Simulation summary

| Formula | Symmetry | Functional | Volume [Å³ per atom] |
|---|---|---|---|
| HfZr3Ge4Sb4 | I4mm | r2SCAN | 21.1 |
| TiGe3Te8 | P2 | MACE-MPA-0 (machine-learned potential) | 29.8 |